First-principles data

## Rh(CH3COCHCOCH3)2 adsorbed on the (100) face of rhodium, acac: acetylacetonate
rev-vdW-DF2 results
sum of net atomic Bader charges over the adsorbate: -0.61 e
change in work function due to adsorption of one adsorbate per 1.82 nm²: -0.84 eV
highest harmonic vibrational frequency of the adsorbate: 3017 cm-1

## OH on Mo(321) with 9.0 preadsorbed CO per nm², 1.11 nm² cell
rev-vdW-DF2 results
remark: the layer has a lower arrangement that the search missed; the search may have missed a lower arrangement of the layer
sum of net atomic Bader charges over the adsorbate: -0.56 e
ΔΦ_ads: -0.23 eV
highest harmonic vibrational frequency of the adsorbate: 3566 cm-1

## Al(CH3)2Cl adsorbed on the Al-terminated RuAl(100) surface pre-covered by 16.7 O nm⁻², 1.07 nm² cell
rev-vdW-DF2 results
remark: the surface itself rearranges; the layer rearranges into a lower form than its reference; it may split as it lands; the layer has a lower arrangement that the search missed
sum of net atomic Bader charges over the adsorbate: 0.05 e
ΔΦ_ads: 0.00 eV
highest harmonic vibrational frequency of the adsorbate: 3004 cm-1

## ScCp2Cl adsorbed on Al/Sc-terminated Al3Sc(111) precovered with 5.4 C2H5 per nm², 2.03 nm² cell
rev-vdW-DF2 results
sum of net atomic Bader charges over the adsorbate: -0.02 e
ΔΦ_ads: 0.22 eV
highest harmonic vibrational frequency of the adsorbate: 3155 cm-1